## CaMgO₄ (R3̄), P-1 order with 50% unlike pairs
DFT-HSE06 results
computed energy band gap: 5.6 eV

## PbCdSe₂ (P3m1), at 8 GPa
DFT-HSE06 results
computed energy band gap: 0.8 eV

## TiSnPtSe6 (P312), at 2 GPa
SCAN+rVV10 results
remark: doubtful: the gap is so narrow that the bands may be crossed or inverted
computed energy band gap: 0.1 eV

## CsGaTe₂ (Ama2)
DFT-HSE06 results
computed energy band gap: 2.3 eV